Computed values

orthorhombic CN₄Si₂ (Aea2), cobalt replacing silicon by DD-RSH-CAM (remark: this charge state isn't settled) -> distance from the Co atom to its nearest neighbour, N (charge -1) 1.85 Å, displacement of the Co atom from the lattice site (charge -1) 0.13 Å, distance from the Co atom to its nearest neighbour, N (charge -2) 1.95 Å, displacement of the Co atom from the lattice site (charge -2) 0.20 Å